First-principles data

Calculations on Rb2IrBr5 (space group P4/mmm) (on the lattice of Cs2IrBr5) with r2SCAN yield an average nearest-neighbour interatomic distance of 2.828 Å and an average distance from the Rb site to its 10 nearest neighbors of 3.766 Å.
With r2SCAN, we obtain for a sheet of B2NSb (+1.5% biaxial strain in its plane) an average nearest-neighbour interatomic distance of 1.660 Å, a thickness between the outermost atoms of 2.707 Å, a min. N–1NN distance of 1.469 Å and a maximum first-shell N–neighbour separation r_max of 1.476 Å.